Calculated properties

Q: What does r²SCAN give for Mo4W3Nb4 (C2/m, #12)?
A: The shortest interatomic distance d_min is 2.740 Å.

Q: What does PBEsol give for a (100)-oriented film of Zn3Ru (about 7 Å thick, with Cd for the outermost Zn)?
A: The average nearest-neighbor distance is 2.590 Å, the z_max − z_min of the atomic positions is 6.880 Å and the distance from a substituent to the closest unsubstituted atom of the slab is 2.721 Å.

Task: estimate the TM result for SrGe2 (Pnma) (remark: doubtful: it includes the strain energy of another functional's geometry).
Answer: formation energy from the elements -0.55 eV/atom

Task: estimate the WC result for V3Te (Pm-3n, #223).
Answer: volume per atom 14.6 Å^3/atom

Q: What does r²SCAN give for In substituting for Ga (site 2 of 3) in Ca2Au3Ga4Al (C222) (1 in 12)?
A: The lattice constant a is 5.899 Å, the b lattice parameter is 5.908 Å, the c-axis length is 11.54 Å, the avg. dopant–NN distance (8 neighbors) is 2.865 Å and the relative variation of the volume per atom is 1.340 %.

Q: What does MACE-MPA-0 (machine-learned potential) give for CdCaOS (Pmm2, #25)?
A: The formation energy from the elements is -1.69 eV/atom.

Task: estimate the PBEsol result for In substituting for Mn (site 2 of 2) in MnSb2Te4 (P-1) (1 in 4) (remark: not the ground state).
Answer: lattice constant a 4.240 Å, b lattice parameter 7.251 Å, c-axis length 14.40 Å, avg. dopant–NN distance (6 neighbors) 3.019 Å and relative variation of the volume per atom 1.309 %

Q: What does EAM (force field) give for TiTa5 (P-6m2, #187)?
A: The volume per atom is 17.6 Å^3/atom.

Q: What does HSE06 give for the neutral point defect Va_Si in Rh2MgSi (Cmcm, #63) (24-atom cell)?
A: The D(E) averaged from about 0.4 eV below to about 0.4 eV above EF is 0.393 states/eV per atom.

Task: estimate the PBEsol result for AlGaIn2Te4 (I-42m, #121).
Answer: formation energy from the elements -0.31 eV/atom

Task: estimate the PBEsol result for FeV5C2 (Pmn2_1, #31).
Answer: volume per atom 10.3 Å^3/atom

Q: What does PBEsol give for Pt3PdNb6Ta6 (R3, #146)?
A: The D(E) averaged from about 0.4 eV below to about 0.4 eV above EF is 1.019 states/eV per atom and the energy of mixing ΔE_mix (reference states: Ta3Nb3Pt2 and Ta3Nb3Pd2, both in space group R32) is -0.082 meV per atom.